Calculated properties

Sr₂PtO₄ (Cmmm), at the lattice parameters of Ca₂PtO₄ by HSE06 → computed bandgap 2.52 eV
YBiS₃ (P2₁/m) by HSE06 → computed bandgap 1.59 eV
Li2CdSiSe2STe (Cm), +1.6% biaxial strain in the (001) plane by LDA → computed bandgap 1.29 eV
Cd₃S₂Se (Immm) by LDA → computed bandgap 0.00 eV
monoclinic WO3 (P21/c), +3% uniaxial strain along [010] by r²SCAN0+SOC (remark: doubtful: the cells may differ in a second way, such as a distortion that only some of them made, so their differences needn't come from the stated change) → computed bandgap 3.70 eV [experiment: unstrained WO3 (P21/c): band gap = 2.75 eV (crystalline)]
MoCo2B2 (I4/mmm), on the lattice of NbCo2B2 by GAM → computed bandgap 0.00 eV
Cd₃Zn₄S₆Se (R3m) by HSE06 → computed bandgap 2.25 eV
Cu₂MnSiSe₄ (I4̄2m), (001) plane strained biaxially by +0.8% by r²SCAN+rVV10 → computed bandgap 0.88 eV
Ir₄Bi₄Se₃S (R3) by optB88-vdW → computed bandgap 0.72 eV
ZnCd₃SSe₂Te (Cm), uniaxially strained by +1% along [010] by TASK → computed bandgap 1.84 eV
Hf₃S₂Se₃Te (Cm) by r²SCAN0 → computed bandgap 1.49 eV
InNbO₄ (Cmcm) by HSE06 → computed bandgap 4.91 eV
TiPdCoGa (F-43m) by HSE06 → computed bandgap 0.00 eV
NbGa3 (I4/mmm), +1.6% uniaxial strain along [001] by HSEsol → computed bandgap 0.00 eV
BeCd₃Te₃Se (R3m) by r2SCAN → computed bandgap 1.49 eV
ordered HgSe₀.₂₅Te₀.₇₅ (R3̄m) by HISS → computed bandgap 0.00 eV
Hf₃Zr₂TiAu₃Cu₃ (Cmm2) by PBEsol (remark: doubtful: it relaxed to a cell whose proportions differ from the given one's by over 8%) → computed bandgap 0.00 eV
LaFeGe3 (I4mm), -2.25% biaxial strain in the (001) plane by PBEsol+DMFT → computed bandgap 0.00 eV
AgSeO3 (P21/m) by HSE06 → computed bandgap 2.37 eV
SrLaAg₂As₂ (P3̄m1), at the lattice parameters of SrLaAg₂Sb₂ by PBEsol → computed bandgap 0.00 eV
AuCrSe2 (R3m) by LDA → computed bandgap 0.00 eV
CdHg₂Te₂Se (Cmc2₁) by r²SCAN+D3(BJ) (remark: doubtful: the gap is so narrow that the bands may be crossed or inverted) → computed bandgap 0.08 eV
Ba2CuAu (R3m), on the lattice of Ba2CuZn by HSE06 → computed bandgap 0.00 eV
Cu₃VSe₃Te (R3m), at the lattice parameters of Cu₃VS₃Te by PBEsol → computed bandgap 0.60 eV